Calculated properties

Calculations on the aqueous cleavage of the Al-O bond of [AlF2(H2O)3-OH2]⁺ by water (3 further explicit waters, in pure water, water exchange) with ωB97M-V/C-PCM//B3LYP-D4 (remark: this method missed its lab check; the change with temperature is unreliable; ωB97M-V's barriers on metals are below measured ones) yield a decadic logarithm of the Eyring–Polanyi rate per bond in s⁻¹ at 80 °C in neat water of 6.1. Calculations on aqueous-phase rupture of the Si–H bond of SiF3-H by the HF2⁻ anion, with the NH4⁺ cation (3 further explicit waters, etchant at 1 mol/L, its parts already together, associative path) with DLPNO-CCSD(T)/CBS//B3LYP-D4 plus ωB97M-V/SMD solvation (remark: this method missed its lab check; the change with temperature is unreliable; rough, as its top isn't a saddle) yield a per-bond log10 TST rate (rate in s⁻¹) for 1 M preassociated etchant at T = 80 °C of 6.1. With ωB97M-V/C-PCM//B3LYP-D4, we obtain for the aqueous cleavage of the Si-O bond of Si(OH)2F-OSi(OH)3 (a cluster model of SiO2) by H3PO4 (4 further explicit waters, etchant at 1 mol/L, associative path) (remark: this method missed its lab check; the change with temperature is unreliable) a common logarithm of the transition-state theory (TST) rate per bond per second in 1 molar etchant at 80 °C of 0.9 and a common logarithm of the transition-state theory (TST) rate per bond per second in 1 molar etchant at 160 °C of 0.7. With ωB97M-V/C-PCM//B3LYP-D4, we obtain for Si–Si bond oxidation by ClO⁻ in water at a Si(OH)2-Si edge site of the H-capped Si10 cage cluster modeling Si(100) (3 further explicit waters, etchant at 1 mol/L, one-step oxidation) (remark: this method missed its lab check; the change with temperature is unreliable; only the oxidant's O transfer was searched, and its Cl transfer may be much faster) a common logarithm of the transition-state theory (TST) rate per bond per second in 1 molar etchant at 80 °C of 6.6. With DLPNO-CCSD(T)/CBS//B3LYP-D4 plus ωB97M-V/SMD solvation, we obtain for the aqueous reaction Si(NH2)2(OH)-NH2 + H2F3⁻ (Si–N scission, SiN_x cluster model) (3 further explicit waters, etchant at 1 mol/L, associative path) (remark: this method missed its lab check; the change with temperature is unreliable; ωB97M-V's Si-N barriers are far below those from measured etch rates) a common logarithm of the transition-state theory (TST) rate per bond per second in 1 molar etchant at 80 °C of 9.0. With LC-ωPBE-D3(BJ)/SMD//B3LYP-D4, we obtain for the aqueous cleavage of the In-P bond of In(OH)2(H2O)-PH2 (a cluster model of InP) by OH⁻ (1 further explicit water, etchant at 1 mol/L, hydrolysis) (remark: this method missed its lab check; the change with temperature is unreliable; the metal has fewer neighbors than in many solids, so may react far more easily than its film; the metal may hold too few waters; with so few waters the barrier may be far off; ωB97M-V's barriers on metals are below measured ones) a common logarithm of the transition-state theory (TST) rate per bond per second in 1 molar etchant at 80 °C of -3.0. With PBE0-D3(BJ)/SMD//B3LYP-D4, we obtain for the aqueous cleavage of the Si-P bond of Si(OH)3-PH2 (a cluster model of phosphorus-doped silicon) by HF (3 further explicit waters, etchant at 1 mol/L, associative path) (remark: this method missed its lab check; the change with temperature is unreliable) a common logarithm of the transition-state theory (TST) rate per bond per second in 1 molar etchant at 80 °C of 2.2. Calculations on the aqueous cleavage of the Si-O bond of Si(CH3)2(OH)-OSiH3 (a cluster model of a low-k organosilicate) by water (helped by NH3) (3 further explicit waters, etchant at 1 mol/L, associative path) with r2SCAN-D4/SMD//B3LYP-D4 (remark: this method missed its lab check; the change with temperature is unreliable) yield a common logarithm of the transition-state theory (TST) rate per bond per second in 1 molar etchant at 80 °C of -0.1. With r2SCAN-D4/SMD//B3LYP-D4, we obtain for wet-chemical Ge-Si bond oxidation in SiGe (GeH3-SiH3 cluster) by aqueous H2O2 containing HCl (3 further explicit waters, etchant at 1 mol/L, its parts already together, one-step oxidation) (remark: this method missed its lab check; the change with temperature is unreliable; another saddle is lower in this method; ωB97M-V's barriers for Ge and SiGe are far above those from measured etch rates) a per-bond log10 TST rate (rate in s⁻¹) for 1 M preassociated etchant at T = 80 °C of -4.5. With PBE0-D3(BJ)/SMD//B3LYP-D4, we obtain for the aqueous cleavage of the In-N bond of InCl2(H2O)-NHIn(OH)2(H2O) (a cluster model of InN) by water (3 further explicit waters, in pure water, hydrolysis) (remark: this method missed its lab check; the change with temperature is unreliable; the metal has fewer neighbors than in many solids, so may react far more easily than its film; the metal may hold too few waters; ωB97M-V's barriers on metals are below measured ones; forms with a further bridge, which can be much lower, were left out) a decadic logarithm of the Eyring–Polanyi rate per bond in s⁻¹ at 80 °C in neat water of 3.3 and a decadic logarithm of the Eyring–Polanyi rate per bond in s⁻¹ at 160 °C in neat water of 4.5. Calculations on the reaction of HF(aq) with the low-k SiOCH model cluster Si(OH)3-CH3 that cleaves the Si–C bond (6 further explicit waters, etchant at 1 mol/L, associative path) with r2SCAN-D4/SMD//B3LYP-D4 (remark: this method missed its lab check; the change with temperature is unreliable) yield a common logarithm of the transition-state theory (TST) rate per bond per second in 1 molar etchant at 80 °C of -11.0. Calculations on the aqueous oxidation of the Si-C bond of Si(OH)2F-CH2SiH3 (a cluster model of SiC or SiCO) by peracetic acid (3 further explicit waters, etchant at 1 mol/L, multistep oxidation) with ωB97M-V/C-PCM//B3LYP-D4 (remark: this method missed its lab check; the change with temperature is unreliable; probably too high, as this functional overestimates saddles with a long O-O bond) yield a common logarithm of the transition-state theory (TST) rate per bond per second in 1 molar etchant at 80 °C of -12.2. With ωB97M-V/C-PCM//B3LYP-D4, we obtain for the breaking of the Si-O bond in a cluster model of SiO2, Si(OH)2F-OSiH3, on reaction with HF2⁻ in the aqueous phase (no further explicit waters, etchant at 1 mol/L, associative path) (remark: this method missed its lab check; the change with temperature is unreliable; with so few waters the barrier may be far off) a common logarithm of the transition-state theory (TST) rate per bond per second in 1 molar etchant at 80 °C of 7.3. With r2SCAN-D4/SMD//B3LYP-D4, we obtain for the aqueous cleavage of the Si-Cl bond of Si(SiH3)3-Cl (a cluster model of silicon after a halogen's etch) by OH⁻ (2 further explicit waters, etchant at 1 mol/L, direct path with no adduct) (remark: this method missed its lab check; the change with temperature is unreliable; rough, as its top isn't a saddle) a common logarithm of the transition-state theory (TST) rate per bond per second in 1 molar etchant at 80 °C of 6.5. With ωB97M-V/C-PCM//B3LYP-D4, we obtain for Si-O hydrolysis of Si(OH)3-OGa(OH)2(H2O) (Ga silicate cluster) aided by H3PO4(aq) (3 further explicit waters, etchant at 1 mol/L, associative path) (remark: this method missed its lab check; the change with temperature is unreliable; B3LYP-D4 and ωB97M-V disagree, so the saddle may be misplaced; the metal has fewer neighbors than in many solids, so may react far more easily than its film; the metal may hold too few waters; forms with a further bridge, which can be much lower, were left out) a common logarithm of the transition-state theory (TST) rate per bond per second in 1 molar etchant at 80 °C of 3.4 and a common logarithm of the transition-state theory (TST) rate per bond per second in 1 molar etchant at 160 °C of 2.8. Calculations on the breaking of the Mo-O bond in a cluster model of MoO3, MoO2(OH)-OMoO2OH, on reaction with HF2⁻ in the aqueous phase (no further explicit waters, etchant at 1 mol/L, a path on which the metal first binds the new group) with ωB97M-V/C-PCM//B3LYP-D4 (remark: this method missed its lab check; the change with temperature is unreliable; another path, with a much lower barrier, may be taken instead; the metal has fewer neighbors than in many solids, so may react far more easily than its film; the metal may hold too few waters; with so few waters the barrier may be far off; ωB97M-V's barriers on metals are below measured ones; forms with a further bridge, which can be much lower, were left out) yield a common logarithm of the transition-state theory (TST) rate per bond per second in 1 molar etchant at 80 °C of 12.4.